{"compound": "BaPtSn2Si", "space_group": "I4mm", "method": "DFT (r2SCAN)", "bulk resistivity times mean free path along the axis where the product is largest [×10⁻¹⁶ Ω m²]": 22.8}
{"compound": "Ti2Ge", "space_group": "P63/mmc", "method": "DFT (r2SCAN)", "bulk resistivity times mean free path along the axis where the product is largest [×10⁻¹⁶ Ω m²]": 316}
{"compound": "Ba2AgAu", "space_group": "Pmc21", "method": "DFT (r2SCAN)", "bulk resistivity times mean free path along the axis where the product is largest [×10⁻¹⁶ Ω m²]": 33.9}
{"compound": "Ca5Rh2Sn", "space_group": "I4/mcm", "method": "DFT (r2SCAN)", "bulk resistivity times mean free path along the axis where the product is largest [×10⁻¹⁶ Ω m²]": 157}